Formula	Space group	Theory	Result
AlPt5Sc	No. 123	DFT (r2SCAN)	R(450 nm) 65 %; R(550 nm) 56 %; R(633 nm) 56 %; R(650 nm) 57 %
BiGa2Te4	I4/m	r²SCAN+rVV10	hole effective mass mh* in the (001) plane 0.38 m0; c-axis hole effective mass 2.0 m0
Ca2Rh2Sn	Immm	DFT (r2SCAN)	DOS(EF) (with SOC) 0.64 per eV per atom
tetragonal strontium tungsten oxide	-	GW (G₀W₀@r²SCAN)	calculated Eg 7.08 eV